O vacancy with 2 H atoms added near the interface between amorphous SiO2 and monolayer MoS2, 1.8 Å into the amorphous SiO2 from interface 1
functional: HSE06+D3(BJ)
remark: one site in one model; includes a wider rearrangement of the stack; not checked against measurements
binding energy (positive if bound) relative to 2 separate atoms of interstitial H 5.1 Å into the amorphous SiO2 (Fermi level at the VBM of monolayer MoS2): 0.32 eV